Calculated properties

BaAu2Ge (space group #194) by r²SCAN => density of states within about 0.2 eV of the Fermi level 0.387 states/eV per atom
Ba2RuFeSe6 (space group #225) by LDA => density of states within about 0.2 eV of the Fermi level 1.274 states/eV per atom, spin polarisation near the Fermi level -17.55 %, largest spin moment on one atom 2.633 μB
FeGaZn (space group #47) by LDA => density of states within about 0.2 eV of the Fermi level 0.585 states/eV per atom, mean Fermi velocity 3.807 10⁵ m/s, spin polarisation near the Fermi level -37.05 %, largest spin moment on one atom 1.119 μB
NiCuAl (space group #74), at 6 gigapascals by HSE06 (remark: doubtful: the k-mesh, or the interpolation on it, may be too coarse) => density of states within about 0.2 eV of the Fermi level 0.374 states/eV per atom
Ru3NiGe4 (space group #6) by PBEsol => density of states within about 0.2 eV of the Fermi level 0.483 states/eV per atom
CaAuGa6 (space group #123), at 5 gigapascals by PBEsol => density of states within about 0.2 eV of the Fermi level 0.227 states/eV per atom
Ta3Mo5 (space group Imm2), at 4 GPa by PBEsol => density of states within about 0.2 eV of the Fermi level 0.480 states/eV per atom
V6O (space group #162), same cell size and shape as Ti6O by r²SCAN-L => density of states within about 0.2 eV of the Fermi level 2.007 states/eV per atom
Hf4InC2Sb (space group #187), at 5 gigapascals by WC (remark: doubtful: the average over energy may be far from the value at the Fermi level itself, and can even change the other way) => density of states within about 0.2 eV of the Fermi level 0.335 states/eV per atom
VPtSe3Te (space group #8), ε_biax = +2% in the (100) plane by r²SCAN+D3(BJ) (remark: doubtful: the average over energy may be far from the value at the Fermi level itself, and can even change the other way) => density of states within about 0.2 eV of the Fermi level 0.299 states/eV per atom, spin polarisation near the Fermi level 41.96 %
Sc4AuAg2Cd (space group #166), uniaxial [0001] strain of +1% by SG4 => density of states within about 0.2 eV of the Fermi level 0.881 states/eV per atom
Sr2Au6In (space group #225), at 0.5 gigapascals by BLYP (remark: doubtful) => density of states within about 0.2 eV of the Fermi level 0.242 states/eV per atom
AuNiSn (space group P-62m) by AM05 => density of states within about 0.2 eV of the Fermi level 0.576 states/eV per atom
Ta3Ru3AgAl (space group #25), same cell size and shape as Mo3Ru3AgAl by r²SCAN => density of states within about 0.2 eV of the Fermi level 0.657 states/eV per atom, shear modulus (Hill average) 99.28 GPa, Young's modulus (Hill average) 266.4 GPa, Poisson's ratio (Hill average) 0.342, longitudinal speed of sound in a polycrystal 5.493 km/s, transverse speed of sound in a polycrystal 2.694 km/s
Ga2AlN2Sb (space group #156) by r²SCAN+SOC => density of states within about 0.2 eV of the Fermi level 0.171 states/eV per atom
Hf3ZrC2 (space group #6), uniaxial [010] strain of -2% by WC => density of states within about 0.2 eV of the Fermi level 0.508 states/eV per atom
MgTaCu4 (space group #216), ε_biax = -0.75% in the (001) plane by SCAN+rVV10 => density of states within about 0.2 eV of the Fermi level 0.596 states/eV per atom
Y2TiCoSi2 (space group #115) by LDA => density of states within about 0.2 eV of the Fermi level 1.263 states/eV per atom, largest spin moment on one atom 0.000 μB
CaCrBr6 (space group #148) by LDA => density of states within about 0.2 eV of the Fermi level 0.602 states/eV per atom, spin polarisation near the Fermi level 89.69 %, largest spin moment on one atom 2.348 μB
Au5Pd2Zn (space group #139) by LDA => density of states within about 0.2 eV of the Fermi level 0.381 states/eV per atom
Sr2Pt3LiAs4 (space group P-4m2), on the lattice of Sr2Pt3LiSb4 by vdW-DF-C09 (remark: doubtful) => density of states within about 0.2 eV of the Fermi level 0.376 states/eV per atom
Cs2Cd2AsBi (space group #99) by r²SCAN => density of states within about 0.2 eV of the Fermi level 0.073 states/eV per atom
Mo4InAlC2 (space group #187) by r²SCAN => density of states within about 0.2 eV of the Fermi level 0.527 states/eV per atom
Ir3Ni (space group #123) by WC => density of states within about 0.2 eV of the Fermi level 1.132 states/eV per atom, mean Fermi velocity 4.059 10⁵ m/s
PdNiCuSn (space group #47), shear strain of +2.4% between the [001] and [010] directions by r²SCAN-L => density of states within about 0.2 eV of the Fermi level 0.447 states/eV per atom, mean Fermi velocity 5.778 10⁵ m/s, energy relative to the unstrained cell 1.340 meV/atom, shear stress 1.265 GPa
SrY4S5 (space group R-3m) by r²SCAN (remark: doubtful) => density of states within about 0.2 eV of the Fermi level 0.345 states/eV per atom
T′-phase lanthanum cuprate, ε_biax = -0.8% in the (100) plane by optB88-vdW => density of states within about 0.2 eV of the Fermi level 0.198 states/eV per atom
Ni3Co (space group #194), ε_biax = +2.4% in the (0001) plane by r²SCAN => density of states within about 0.2 eV of the Fermi level 1.300 states/eV per atom, spin polarisation near the Fermi level -78.11 %, largest spin moment on one atom 2.087 μB, energy relative to the unstrained cell 15.28 meV/atom, mean in-plane stress, positive in tension 9.317 GPa; vs experimental value: unstrained Ni3Co (Fm-3m): ordered moment 1.9 μB (for Co, neutron diffraction)
MnRh5 (space group #65) by LDA => density of states within about 0.2 eV of the Fermi level 1.208 states/eV per atom, spin polarisation near the Fermi level 22.69 %, largest spin moment on one atom 2.780 μB
CaPb3 (space group #221) by LDA (remark: doubtful) => density of states within about 0.2 eV of the Fermi level 0.474 states/eV per atom, mean Fermi velocity 4.856 10⁵ m/s
TiTa2NiSi4 (space group Pm) by PBEsol => density of states within about 0.2 eV of the Fermi level 0.370 states/eV per atom
Cd2SnS2Te (space group #139) by LDA => density of states within about 0.2 eV of the Fermi level 0.123 states/eV per atom